Computed values

r2SCAN-L gives BaRuZnGe<sub>2</sub> (I-4m2) an average DOS within approximately ±0.2 eV of the Fermi level of 0.625 states/eV per atom.